Calculated properties

Compound & Space group & Theory & Formation energy from the elements [eV/atom] & measured \\
\hline
AgAl12Zn7 & R-3, no. 148 & r2SCAN & 0.11 & - \\
GaMgPd4Sc2 & R-3m, no. 166 & r2SCAN & -0.85 & - \\
Zr2TiNi2Pd2As4 & Pm & r2SCAN & -0.84 & - \\
Au3La4Sn & Pmm2, no. 25 & r2SCAN & -0.87 & - \\
Ba2Cu4GaGe3 & P-4m2 & r2SCAN & -0.30 & - \\
Cu2Ti3Zn3 & Immm, no. 71 & r2SCAN & -0.19 & - \\
Al7Ni2Sr3 & R-3m, no. 166 & r2SCAN & -0.34 & - \\
In2MgPd4Sc & R-3m, no. 166 & r2SCAN & -0.79 & - \\
CoTeY3 & P2_1/m, no. 11 & r2SCAN+rVV10 & -0.68 & - \\
Mg2Pt9W & P4/mmm, no. 123 & r2SCAN & -0.53 & - \\
C10H8N4O14SYb2 & C2/c & r2SCAN+rVV10 & -1.13 & - \\
Cr3Rh4Ir & I4/mmm & r2SCAN & -0.17 & - \\
monoclinic Mo9O26 & P2/c, no. 13 & r2SCAN+U & -1.92 & Mo9O26 (phase not stated): formation enthalpy -6531 kJ/mol \\
Br12PdSc7 & R-3, no. 148 & r2SCAN+rVV10 & -1.68 & - \\
Hf5Rh6Sc & Cmmm, no. 65 & r2SCAN & -0.91 & - \\
Ga2Na2Te3 & C2/m, no. 12 & r2SCAN+rVV10 & -0.75 & - \\
AuRh3Y2 & R-3m, no. 166 & r2SCAN & -0.73 & - \\
AgCl6HfK & P-31c, no. 163 & r2SCAN+rVV10 & -1.89 & - \\
I2S3Tl8 & C2/m, no. 12 & r2SCAN+rVV10 & -0.44 & - \\
BiPd4Pt4 & I4/mmm, no. 139 & r2SCAN & -0.10 & - \\
Er5Tl3 & P6_3/mcm, no. 193 & r2SCAN & -0.43 & - \\
C7Sc4 & P2_1/c, no. 14 & r2SCAN & -0.44 & - \\
AtSSb & Pnma, no. 62 & r2SCAN+rVV10 & -0.30 & - \\
Fe3Ni2 & R-3m, no. 166 & r2SCAN & 0.02 & - \\